DFT results

* Cu (Fm-3m, no. 225), Ru-S complex formed by replacing two Cu atoms with one Ru and one S, separated by 3.80 Å, their lattice sites by 3.57 Å, 4 host atoms adjacent to both, 108-site supercell: r2SCAN shortest S-Cu distance 2.45 Å, displacement of S off the lattice site 0.19 Å